DFT results

With vdW-DF2, we obtain for CrAu3 [Pm-3m] a ΘD (elastic) of 161.1 K. With GGA-PBEsol, we obtain for ScSeF [P63/mmc] a ΘD (elastic) of 432.1 K. With GGA-PBEsol, we obtain for LaPtNiAl [R3m] a ΘD (elastic) of 244.7 K. With GGA-PBEsol, we obtain for CuY3N2S2 [P-4m2] a ΘD (elastic) of 180.6 K. Calculations on osmium monoboride (OsB) [P-6m2] with r²SCAN yield a ΘD (elastic) of 574.3 K. Calculations on Sr3In [P4/mmm] with GGA-PBEsol yield a ΘD (elastic) of 159.6 K. Calculations on Na2AcYTe2S2 [P2/m] with PET-OMat-S (machine-learned potential) yield a ΘD (elastic) of 215.2 K. Calculations on Zr3VC4 [Cmmm] with HSE06 yield a ΘD (elastic) of 778.9 K. Calculations on MgPb4Te4Se [C2/m] with PET-OMAD-S (machine-learned potential) yield a ΘD (elastic) of 174.7 K. Calculations on NbTiMo4 [Cmm2] with GGA-PBEsol yield a ΘD (elastic) of 407.2 K. With PET-OMAD-S (machine-learned potential), we obtain for BaCa2C3N6 [C2/m] a ΘD (elastic) of 316.5 K. Calculations on Sc2Ti2O7 [C2/m] with r²SCAN yield a ΘD (elastic) of 552.7 K. With GGA-PBEsol, we obtain for Pb3SnO6 [R-3] a ΘD (elastic) of 311.8 K. Calculations on KMgBiBr6 [P312] with LDA yield a ΘD (elastic) of 129.6 K. With GGA-PBEsol, we obtain for RhPdZnAl [P4mm] a ΘD (elastic) of 377.0 K. Calculations on Ba2CaSbBr2Cl [P4/mmm] with HISS yield a ΘD (elastic) of 200.8 K.